DFT results

Task: estimate the r²SCAN result for Li3Sr2NbN4(001) (#58) (top layer 2 Li (out of Li2SrN2), then SrN2 (out of Li2SrN2) and Li2Sr2Nb2N4).
Answer: surface formation energy 1.46 J m⁻²